Simulation summary

Compound	Space group	Case	experiment	Functional	Remark	Calculated band-gap energy [eV]
I4 K1 Na1 Tl2	P2/m, #10	[100] axis strained uniaxially by -3%	-	DFT-r2SCAN	-	3.28
Br2 Cl4 Mn1 Rb2	I4/mmm, #139	in the K2MnCl4Br2 lattice	-	RS-DDH	-	2.08
As2 Ga4 In1 Sb3	Imm2, #44	(001) in-plane biaxial strain of +2%, no out-of-plane cell relaxation	-	HISS	-	0.63
O3 Pt1 Zn1	R3c, #161	-	-	DFT-HSE06	-	2.46
Pb6 S5	C2/m, #12	-1% (001) biaxial strain	-	WC	-	0.00
Al2 Ga1 Sb3	I-4m2, #119	1.5 GPa	-	sX-LDA	-	1.23
hafnium(IV) silicate	F-43m, #216	-	HfSiO4 (amorphous): band gap = 6.0 eV	DFT-PBEsol	doubtful: two programs disagree under PBEsol	4.83
Sn4SSe2Te	Cmmm	-	-	mBJ	-	0.00